Compound; Space group; Case; Method; Remark; Result
the reaction Mo(PF3)4* → Mo(PF3)3* + PF3* on Mo/N-terminated β-Mo2N(001); -; -; RPBE//rev-vdW-DF2; this method puts whole depositions too far uphill; ΔE_rxn (species adsorbed separately) -0.22 eV
single H2 molecule + free-standing monolayer h-BN with an 16-atom, four-ring pyrene-shaped pore and 10 rim atoms each terminated by one H; -; physisorbed on the upper side of the relaxed defect, whose two faces are inequivalent; r2SCAN+rVV10; -; "max. atomic displacement (sheet) 0.24 angstrom; total magnetization 0.00 μB"
4H-silicon carbide; -; pair made of F at the C position and Ti at the Si position, 4H polytype, charge 0, C1 but nearly Cs symmetry, atom: the defect's F, with 1 Si and 1 Ti as neighbours; PBEsol at r2SCAN's lattice; -; largest wavenumber from the one-atom partial Hessian (rest of the lattice frozen) 676 1/cm
non-crystalline In-Zn oxide of metal composition In:Zn = 1:3; -; "O atom (of a hydroxyl; neighbours Zn at 1.94 Å (which has 4 O), In at 2.06 Å (6 O); H at 0.999 Å; 1.0 Å from the defect) at interstitial H (charge +1; as a hydroxyl; nearest metals Zn at 2.3 Å, Zn at 2.5 Å, In at 2.6 Å, In at 2.9 Å and Zn at 2.9 Å), 1 eV broadening applied, energy calibrant: measured ZnO peak"; r2SCAN with half a core hole; "such values missed their lab check; a learned potential made the glass; includes a lasting rearrangement of the glass"; "oxygen K-edge photoabsorption onset (defined by σ reaching 0.25 Mb) 533.11 eV; intensity-weighted mean energy of the O K-edge absorption (528–548 eV) 540.24 eV; O K-edge XAS peak position (only peak) 541.1 eV"
monoclinic ZrO2; P21/c; Sc on Zr's site next to a vacancy of O, charge 0, spin 1/2, on the O site with 3 Zr at a mean 2.09 Å, about C1 symmetry, nucleus: Sc with 6 O at 2.06 to 2.22 Å, part of the defect, 4.16 Å from the atom with the most spin; HSE06; -; "net unpaired spin inside the atomic Voronoi polyhedron 0.121 electrons; s-projected spin magnetization within the atom's PAW sphere 0.004 electrons; p-projected spin magnetization within the atom's PAW sphere 0.007 electrons; d contribution to the site's PAW-sphere spin magnetisation 0.043 electrons"
Zn2SnO4 (P4122), with 12.5% of Sn replaced by Sb (1.5 × 10^21 cm^-3); -; neutral dopants on a regular lattice, r2SCAN cell of the dopant-free crystal, SOC off; HSE06 on r2SCAN geometries; not checked against measurements; "Fermi energy measured from the bottom of the conduction band for rigid filling of the undoped host bands with as many electrons 1.385 eV; density of states at E_F with the host bands unperturbed and E_F shifted to give the same electron concentration 2.2e+21 per eV per cm³"
transition state of the gas-phase protolysis Pt(MeCp)(CH3)3 + PH3 → Pt(CH3)3(PH2) + MeCpH; -; "singlet path; MeCpH: 1-methylcyclopentadiene"; ωB97X-D3(BJ); -; "breaking Pt–C bond length 2.45 angstrom; Pt–C Mayer BO (bond being broken) 0.64; breaking H–P bond length 1.76 angstrom; H–P Mayer BO (bond being broken) 0.43; Pt-P distance (forming bond) 2.35 angstrom; Mayer bond order between the bond-forming Pt and P atoms 0.75"
Ag solute at the Σ11 (113)/[1-10] symmetrical tilt grain boundary of bcc Mo; -; one solute per 0.99 nm² of boundary area; r2SCAN; only its sign was checked against measurements; "Rice-Wang change in cleavage work per impurity atom (negative when embrittling), impurity left in place on cleavage -0.80 eV; work of separation with solute minus that without, per area (solute not moved to another surface site after cleavage) -0.13 J m-2"